crystal; space group; functional; theoretical band gap [eV]
Mg3SeS2; Cc; hybrid DFT (HSE06); 4.08
Na2LiBe2H7; P-421m; hybrid DFT (HSE06); 5.94
TaTl5S4Cl2; No. 38; hybrid DFT (HSE06); 2.41
AcTlI; No. 164; hybrid DFT (HSE06); 0.60
Mg14CoFeO16; Pmmm; hybrid DFT (HSE06); 3.32
RhAgK2F6; No. 225; DFT (r2SCAN); 2.05
PdTiSe4; P2/m; r2SCAN+rVV10; 0.00
FeOF (iron(III) oxyfluoride); No. 88; hybrid DFT (HSE06); 3.67